First-principles data

Crystal  System  Theory  Remark  Result
perovskite polymorph of BaSnO3  single-domain I4/mcm film, (001) orientation, biaxial strain of -2%, a ≤ b in pseudocubic notation, fixed cell at 0 K  LDA  not checked against measurements  mean static permittivity 17.7; static permittivity normal to the film 20.8; static permittivity along a 16.2; static permittivity along b 16.2; static permittivity along c 20.8
a-In–Ga–Zn–O with cation ratio In:Ga:Zn = 4:1:1  Ga atom (bonded to 4 O; 1.64 Å from the defect) at an O vacancy (charge +2; the missing O was bonded to 3 In and 1 Ga; nearest metals Ga at 1.6 Å, In at 2.1 Å, In at 2.5 Å, In at 2.8 Å and In at 3.3 Å)  r2SCAN  such values missed their lab check; a learned potential made the glass  quadrupole coupling C_Q of ⁷¹Ga 27.8 MHz; field-gradient asymmetry η 0.69
MgF2 (110) surface  ligand transfer F* + SiCl2(CH3)2 → Cl* + SiFCl(CH3)2, which hands Cl to a top Mg atom (originally bonded to 5 F), 1.58 nm² slab cell  r2SCAN+rVV10  this method missed its lab check on barriers; the ligand ends on another atom  overall barrier (largest rise from any state to a later one, desorption included) 0.93 eV
Si0.5Ge0.5(100)-2×1 surface with one chlorine atom bonded to each end of every dimer  reaction SiHCl3 → SiHCl2* + Cl* (opening one of the surface's Si-Ge bonds), in-plane cell area 1.22 nm²  r2SCAN+rVV10  one random arrangement of the alloy  Si-Ge distance at the transition state (a bond that the reaction forms) 2.78 Å; Cl-Si distance at the transition state (a bond that the reaction forms) 2.24 Å; Si-Cl distance at the transition state (a bond that the reaction breaks) 2.28 Å; Ge-Si distance at the transition state (a bond that the reaction breaks) 3.32 Å; lower bound on the transition state's imaginary frequency 128 cm-1
wurtzite AlN with Sc on 33.3% of the cation sites  (0001) film at -1% biaxial strain, one quasi-random Al32Sc16N48 cell, single domain  r2SCAN+rVV10  not checked against measurements  elastic constant C11 322 GPa; elastic constant C12 158 GPa; elastic constant C13 137 GPa; elastic constant C33 236 GPa; elastic constant C44 96 GPa
α-cristobalite SiO2(101) terminated by 4.9 non-geminal single silanol groups per nm²  reaction O-SiMe3* + AlMe2(OiPr) → O-AlMe(OiPr)* + SiMe4 (inhibitor's displacement; following O-H* + SiMe3(NMe2) → O-SiMe3* + HNMe2; the grafted Si is bonded to one O of the surface), in-plane supercell area 1.63 nm²  HSE06-D3(BJ)//r2SCAN+rVV10  not checked against measurements  adsorption energy before reaction (negative if bound) -1.60 eV; reaction energy (from the separated reactants to the separated products) -1.23 eV; reaction energy (from the separated reactants to the separated products, at the best site found) -1.50 eV; reaction energy (from the separated reactants to the adsorbed products, before desorption) -1.77 eV; desorption energy of the gaseous product 0.55 eV
bare Cu(111)  reaction Ta(NMe2)5 → C10H29N5Ta* + H* (by C-H scission; Ta(NMe2)5 = pentakis(dimethylamido)tantalum), 0.88 nm² cell  RPBE//r2SCAN+rVV10  r2SCAN+rVV10 missed its lab check on barriers; crowded by its periodic images  activation barrier (from the adsorbed state) 0.77 eV; transition-state energy (relative to the separated reactants) 1.50 eV
gaseous TaCl4(NSi2H6)⁻  doublet, anion of: tetrachloro(disilylamido)tantalum  ωB97X-D3(BJ)  -  zero-point energy 1.709 eV